Simulation summary

A tin atom occupying a silicon lattice site (next to 2 Ge and 2 Si) in Ge3Si5 (P-4m2, no. 115) (1 of 20 replaced) was studied in DFT-LDA (remark: doubtful: it includes the strain energy of another functional's geometry), where its substitution energy equals 0.4 eV. Within r2SCAN meta-GGA, a mercury atom occupying an aluminum lattice site (next to 2 P and 2 Sb) in Al3P2Sb (I-4m2, no. 119) (1 of 15 replaced) is found to have a substitution energy of 1.6 eV. P substituting for As (next to 4 Ga) in In2Ga2BAs5 (I-4m2) (1 in 25) was studied in r2SCAN+SOC, where its substitution energy equals -0.1 eV. An antimony atom occupying a cobalt lattice site in gamma′-TaCo3 (1 of 24 replaced) was studied in DFT-LDA (remark: doubtful: it includes the strain energy of another functional's geometry), where its substitution energy equals 1.3 eV. Within DFT (PBEsol), an iodine atom occupying a chlorine lattice site in Ac2NOCl (P3m1, no. 156) (1 of 9 replaced) is found to have a substitution energy of 1.3 eV. A lanthanum atom occupying a strontium lattice site in Sr2FeAuO6 (R-3, no. 148) (1 of 6 replaced) was studied in r2SCAN meta-GGA (remark: not the ground state; doubtful), where its substitution energy equals -2.9 eV. A niobium atom occupying a hafnium lattice site (site 1 of 2) in Hf4Zr2C5 (R-3m, no. 166) (1 of 12 replaced) was studied in r2SCAN+SOC (remark: doubtful: it includes the strain energy of another functional's geometry), where its substitution energy equals 0.3 eV. A phosphorus atom occupying an oxygen lattice site in rock-salt ZnO (1 of 27 replaced) was studied in DFT-LDA (remark: doubtful: it includes the strain energy of another functional's geometry), where its substitution energy equals 5.9 eV. Within PET-OMat-S (machine-learned potential), a cadmium atom occupying a thallium lattice site (9-fold site) in GdTl9Te6 (I4/m, no. 87) (1 of 18 replaced) is found to have a substitution energy of 0.5 eV. A mercury atom occupying a cadmium lattice site in Cu2CdSiSe4 (Pmn21, no. 31) (1 of 4 replaced) was studied in DFT (PBEsol), where its substitution energy equals 0.7 eV. Within DFT (PBEsol), a sulfur atom occupying a carbon lattice site (site 2 of 5) in SiC (P3m1, no. 156) (1 of 20 replaced) (remark: doubtful: the cell, or its vacuum, may be too small for this result) is found to have a substitution energy of 2.2 eV. A magnesium atom occupying a scandium lattice site (site 2 of 2) in Sc2PbHfO6 (R3, no. 146) (1 of 8 replaced) was studied in r2SCAN meta-GGA, where its substitution energy equals 4.1 eV. Within DFT-LDA, a chlorine atom occupying a sulfur lattice site in Cu2Al2STe3 (C2, no. 5) (1 of 4 replaced) (remark: doubtful: it includes the strain energy of another functional's geometry) is found to have a substitution energy of 1.8 eV. Within SCAN+rVV10, an iodine atom occupying a tellurium lattice site (next to 4 Tl and 2 Zr) in Tl4ZrTe4 (C2/m, no. 12) (1 of 12 replaced) is found to have a substitution energy of -0.3 eV. Within DFT (PBEsol), Pt substituting for Ag (next to 2 Ag, 4 Al and 6 Zn) in Ag3Zn4Al2 (C2/m) (1 in 12) (remark: doubtful) is found to have a substitution energy of -1.7 eV. A tungsten atom occupying a molybdenum lattice site in Nb2MoRu (Fm-3m, no. 225) (1 of 8 replaced) was studied in r2SCAN+rVV10, where its substitution energy equals 0.4 eV. Within HSE06 hybrid DFT, a lithium atom occupying a gallium lattice site in chalcopyrite CuGaTe2 (1 of 8 replaced) (remark: doubtful: it includes the strain energy of another functional's geometry) is found to have a substitution energy of 0.5 eV. Within r2SCAN+SOC, Al substituting for Ge (site 3 of 3) in Sr2PtCu3Ge4 (C222) (1 in 12) (remark: doubtful: it includes the strain energy of another functional's geometry) is found to have a substitution energy of 0.1 eV. Within BEEF-vdW, Ag substituting for Cu (site 1 of 2) in SrCu3 (R-3m) (1 in 24) is found to have a substitution energy of 0.1 eV. Within PET-OMAD-S (machine-learned potential), a tantalum atom occupying an yttrium lattice site in YScPt2 (P21/m, no. 11) (1 of 8 replaced) is found to have a substitution energy of 1.7 eV. An antimony atom occupying a nitrogen lattice site in wurtzite InN (P63mc, no. 186) (1 of 18 replaced) was studied in r2SCAN+D3(BJ)+SOC (remark: doubtful: it includes the strain energy of another functional's geometry), where its substitution energy equals 2.8 eV. A molybdenum atom occupying a chromium lattice site (site 1 of 2) in HfNb2Cr2N5 (R3m, no. 160) (1 of 8 replaced) was studied in vdW-DF-cx (remark: doubtful: it includes the strain energy of another functional's geometry), where its substitution energy equals -0.2 eV. Al substituting for Sn (site 1 of 2) in MgPbSnS3 (P3m1) (1 in 8) was studied in r2SCAN+rVV10+SOC, where its substitution energy equals -1.1 eV. Within r2SCAN-L, a lead atom occupying an aluminum lattice site (site 3 of 3) in InGaAl2P4 (P-4m2, no. 115) (1 of 8 replaced) (remark: doubtful: it includes the strain energy of another functional's geometry) is found to have a substitution energy of 2.6 eV. An indium atom occupying a zinc lattice site (site 4 of 7) in CdZn7S8 (Pm, no. 6) (1 of 14 replaced) was studied in vdW-DF3-opt1 (remark: doubtful: it includes the strain energy of another functional's geometry), where its substitution energy equals 1.8 eV. Within r2SCAN meta-GGA, a niobium atom occupying a titanium lattice site in MgTiIrGa (F-43m, no. 216) (1 of 16 replaced) is found to have a substitution energy of 1.5 eV. A bismuth atom occupying a tellurium lattice site (next to 1 Ti and 2 Zr) in ZrTiTe4 (P2/m, no. 10) (1 of 16 replaced) was studied in rVV10, where its substitution energy equals 1.3 eV. Within HSE06 hybrid DFT, a gallium atom occupying a silicon lattice site in GeSiCSn (Pmc21, no. 26) (1 of 8 replaced) is found to have a substitution energy of 0.6 eV. Within DFT (PBEsol), a scandium atom occupying a lutetium lattice site in LuO2 (C2/m, no. 12) (1 of 8 replaced) is found to have a substitution energy of 0.2 eV. Within r2SCAN meta-GGA, Zn substituting for Ga in CaGaAlS4 (C2/c) (1 in 6) is found to have a substitution energy of 1.2 eV. Within DFT (PBEsol), Mg substituting for Ga (next to 4 Sb) in Ga3AlAsSb3 (Pmm2) (1 in 12) (remark: doubtful) is found to have a substitution energy of 0.4 eV. An oxygen atom occupying a fluorine lattice site (next to 1 Ga) in MgAg2GaF7 weberite (1 of 28 replaced) was studied in DFT-LDA (remark: doubtful: it includes the strain energy of another functional's geometry), where its substitution energy equals 2.0 eV.